DFT results

TaGaOBr2Cl2 (P1) by SevenNet-l3i5 (machine-learned potential) (remark: doubtful: it includes the strain energy of another functional's geometry) -> E_mix (ref. TaGaOCl4 and TaGaOBr4, both C2) -2.946 meV atom⁻¹